Calculations on HfN6Nb5 in P-6m2, hexagonal with MACE-MPA-0 (machine-learned potential) yield a shear modulus (Hill average) of 180.8 GPa, a Young's modulus (Hill average) of 461.4 GPa, an elastic constant C11 of 581.7 GPa, an elastic constant C12 of 191.9 GPa, an elastic constant C13 of 243.9 GPa and an elastic constant C33 of 565.3 GPa.

Calculations on InPt4Sr in F-43m, cubic with PET-OMat-S (machine-learned potential) yield a shear modulus (Hill average) of 40.48 GPa, a Young's modulus (Hill average) of 109.7 GPa, an elastic constant C11 of 171.7 GPa, an elastic constant C12 of 102.7 GPa, an elastic constant C44 of 45.01 GPa and a Poisson's ratio (Hill average) of 0.355.